Simulation summary

1. WMo3S6Se2 (Cm, monoclinic), at p = 1.5 GPa: TASK conduction-band effective mass 0.62 m_e
2. HfTi2SiO8 (Pmmm, orthorhombic): DFT-PBEsol conduction-band effective mass 0.89 m_e
3. InAl5N6 (Cm, monoclinic), under biaxial strain of +2.4% in the (100) plane: DFT-r2SCAN conduction-band effective mass 0.28 m_e
4. LuBiAl2O6 (P4/mmm, tetragonal): DFT (LDA) conduction-band effective mass 0.33 m_e
5. GaAlO3 (R3c, rhombohedral), under biaxial strain of -0.5% in the (0001) plane: DFT-r2SCAN conduction-band effective mass 0.37 m_e
6. Ga3Al5N8 (Cm, monoclinic), (001) plane strained biaxially by -1.5%, remaining dimensions unchanged: DFT-PBE conduction-band effective mass 0.31 m_e
7. La2PbHfO6 (R-3), at 3 GPa: r2SCAN+SOC conduction-band effective mass 1.58 m_e
8. Zn7Se2Te5 (R3m, rhombohedral): revTPSS conduction-band effective mass 0.10 m_e
9. PbCaZrTiO6 (F-43m, cubic): PW91 conduction-band effective mass 0.67 m_e
10. Sn2Pt2S7Se (P3m1), -0.75% biaxial strain in the (0001) plane: DFT (LDA) conduction-band effective mass 0.36 m_e
11. InGaSeTe (P3m1): PBE+D3(BJ) conduction-band effective mass 0.07 m_e
12. WMo3S8 (Pmm2), -2% biaxial strain in the (010) plane: GFN1-xTB (tight binding) (remark: doubtful: it relaxed to a cell whose proportions differ from the given one's by over 8%) conduction-band effective mass 0.97 m_e
13. AlB3N4 (P-4m2, tetragonal), (110) plane strained biaxially by +3%, remaining dimensions unchanged: SCAN conduction-band effective mass 0.46 m_e
14. Sn2ZnO3 (C2/m, monoclinic): PBEsol+D3(BJ) (remark: doubtful) conduction-band effective mass 0.58 m_e
15. InGa4N5 (R3m, rhombohedral), +3% shear deformation between [11-20] and [1-100]: DFT-PBE conduction-band effective mass 0.09 m_e
16. GeHfO3 (Amm2, orthorhombic): DFT-PBEsol conduction-band effective mass 0.50 m_e
17. SnSi5 (C2/m, monoclinic): DFT-PBEsol (remark: doubtful: the gap is so narrow that the bands may be inverted) conduction-band effective mass 0.27 m_e
18. Zn2HfSiO6 (R3, rhombohedral): MS2 conduction-band effective mass 0.35 m_e
19. Pb2TiSnO6 (I4mm, tetragonal): DFT-PBE conduction-band effective mass 0.74 m_e
20. MgCdTe2 (R3m, rhombohedral): GLLB-SC conduction-band effective mass 0.14 m_e
21. Sn3TiS4Se4 (P-3m1, trigonal): rev-vdW-DF2 (remark: doubtful: the gap is so narrow that the bands may be inverted) conduction-band effective mass 0.46 m_e
22. In3Se2S (Cm, monoclinic), under biaxial strain of +1% in the (100) plane: DFT (LDA) conduction-band effective mass 0.07 m_e
23. InAlGa2O6 (Cm): DFT-PBEsol conduction-band effective mass 0.24 m_e
24. GeSi7 (R3m): GFN1-xTB (tight binding) conduction-band effective mass 0.31 m_e
25. Ga2AlN3 (P3m1, trigonal), -1.5% uniaxial strain parallel to [11-20]: r2SCAN+D3(BJ) conduction-band effective mass 0.22 m_e
26. Pb2TlTaO6 (Fm-3m, cubic): PW91 conduction-band effective mass 0.28 m_e
27. Ti5SiN8 (F-43m, cubic), under biaxial strain of +1% in the (001) plane: DFT-r2SCAN conduction-band effective mass 0.32 m_e
28. BiSbSe3, two-dimensional structure: DFT (LDA) conduction-band effective mass 0.10 m_e
29. cubic barium tin oxide: DFT-PBE conduction-band effective mass 0.13 m_e [experiment: BaSnO3 (Pm-3m): electron mass = 0.4 m_e (film, 298 K, La-doped, epitaxial on (001) SrTiO3, from thermopower vs carrier density)]
30. KBiTi2O6 (Fm-3m, cubic): DFT (LDA) conduction-band effective mass 0.28 m_e
31. Al3P2As (P3m1, trigonal): WC conduction-band effective mass 0.32 m_e
32. Lu4InNbO10 (Cc, monoclinic): DFT-PBE conduction-band effective mass 0.50 m_e